Simulation summary

* In2Ga4P3Sb3 [Pmm2], Ga-site Mg (next to 4 Sb), on 1 of 8 sublattice sites: WC density of states within about 0.4 eV of the Fermi energy 0.114 states/eV per atom
* PaN [Fm-3m], neutral N vacancy, periodic cell with 32 atoms: PBEsol density of states within about 0.4 eV of the Fermi energy 1.037 states/eV per atom
* TiTaSi4 [C2], Ta-site Sn, on 1 of 5 sublattice sites: PBE density of states within about 0.4 eV of the Fermi energy 0.390 states/eV per atom
* NbWAlC [P6_3mc], neutral Al-on-W antisite, periodic cell with 32 atoms: PBEsol density of states within about 0.4 eV of the Fermi energy 0.420 states/eV per atom
* FeCoPdNi [Pmmm], Fe-site Ag, doped with 25% silver: PBEsol density of states within about 0.4 eV of the Fermi energy 0.967 states/eV per atom, spin polarization near the Fermi level -61.48 %, M_tot per cell 19.21 Bohr magnetons, highest spin magnetic moment among all atomic sites 2.884 Bohr magnetons
* B2 MnPd [Pm-3m]: PBEsol density of states within about 0.4 eV of the Fermi energy 0.647 states/eV per atom, highest spin magnetic moment among all atomic sites 3.772 Bohr magnetons [experimental value: MnPd (P4/mmm): ordered moment = 4.4 μB (for Mn, neutron diffraction)]
* ordered Ta0.25Nb0.75N [Imm2]: PBEsol density of states within about 0.4 eV of the Fermi energy 0.198 states/eV per atom
* Ni6AlBi [P4/mmm]: PBE (remark: doubtful) density of states within about 0.4 eV of the Fermi energy 0.671 states/eV per atom
* TiMo3Al2C2 [P3m1], C-site P (next to 3 Mo and 3 Ti), on 1 of 8 sublattice sites: PBE density of states within about 0.4 eV of the Fermi energy 0.486 states/eV per atom
* Hf5TiCr2N8 [I4/mmm]: r2SCAN density of states within about 0.4 eV of the Fermi energy 0.325 states/eV per atom, spin polarization near the Fermi level 18.44 %, highest spin magnetic moment among all atomic sites 3.051 Bohr magnetons, E_mix (ref. Ti3CrN4 and Hf3CrN4, both P4/mmm) 2.276 meV atom⁻¹
* Li2CdPd [Fm-3m], Cd-site In, doped with 12.5% indium: PBE (remark: doubtful) density of states within about 0.4 eV of the Fermi energy 0.327 states/eV per atom
* PdCo2Si6 [P-3m1]: rev-vdW-DF2 density of states within about 0.4 eV of the Fermi energy 0.277 states/eV per atom
* D019 WIr3 [P6_3/mmc], W-site Mo, on 1 of 6 sublattice sites: r2SCAN density of states within about 0.4 eV of the Fermi energy 0.555 states/eV per atom
* L12 TiZn3 [Pm-3m], Ti-site Zr, doped with 12.5% zirconium: PBEsol density of states within about 0.4 eV of the Fermi energy 0.704 states/eV per atom
* Mn3Co3AsP2 [P-62m]: PBE density of states within about 0.4 eV of the Fermi energy 0.607 states/eV per atom, spin polarization near the Fermi level -32.77 %, highest spin magnetic moment among all atomic sites 2.928 Bohr magnetons, E_mix (ref. MnCoP and MnCoAs, both P-62m) 20.78 meV atom⁻¹
* ZrNbN2 [P-6m2], neutral Zr vacancy, 36-atom cell: PBE density of states within about 0.4 eV of the Fermi energy 0.313 states/eV per atom
* GeSiCSn [R3m]: TPSS density of states within about 0.4 eV of the Fermi energy 0.059 states/eV per atom
* Ti2NbCN2 [Immm], Ti-site Mo, doped with 10% molybdenum: PBE density of states within about 0.4 eV of the Fermi energy 0.370 states/eV per atom
* SnGeCSi5 [P1], Ge-site Al, on 1 of 4 sublattice sites: LDA density of states within about 0.4 eV of the Fermi energy 0.131 states/eV per atom
* PtSTe [P3m1]: PBE+D3(BJ) density of states within about 0.4 eV of the Fermi energy 0.273 states/eV per atom
* Pd2Si [I4/mmm], neutral Si-on-Pd antisite, biaxially strained by +1.5% in the (001) plane, cell of 24 atoms: rev-vdW-DF2 density of states within about 0.4 eV of the Fermi energy 0.452 states/eV per atom
* SnGe7C4 [Cm]: r2SCAN+D3(BJ) density of states within about 0.4 eV of the Fermi energy 0.115 states/eV per atom
* ordered HgS0.5Te0.5 [R3m]: LDA density of states within about 0.4 eV of the Fermi energy 0.110 states/eV per atom
* W3GeSi5 [Fmm2]: PBE density of states within about 0.4 eV of the Fermi energy 0.150 states/eV per atom